Simulation summary

1. VTiGe2Si2 in F222, No. 22: DFT-PBEsol E_f -0.47 eV/atom